DFT results

With HSE06 hybrid DFT, we obtain for RbLuSe$_2$ in R$\bar{3}$m, #166 a computed VBM–CBM gap of 2.8 eV. With HSE06 hybrid DFT, we obtain for Cs2Sc5SbS10 in Pm a computed VBM–CBM gap of 1.7 eV.